Simulation summary

Calculations on Na3LiV4O12 (C2) with MACE-MPA-0 (machine-learned potential) (remark: doubtful: the cell and its end members may not have kept one structure) yield a ΔE_mix vs. C2/c NaVO3 and C2/c LiVO3 of 9.618 meV per atom.

With WC, we obtain for NaLi3V4O12 (#5) (remark: doubtful: it includes the strain energy of another functional's geometry) a ΔE_mix vs. C2/c NaVO3 and C2/c LiVO3 of 1.211 meV per atom.

Calculations on NaLiV2O6 (#15) with GGA-PBE (remark: doubtful: the cell and its end members may not have kept one structure) yield a ΔE_mix vs. C2/c NaVO3 and C2/c LiVO3 of -5.988 meV per atom.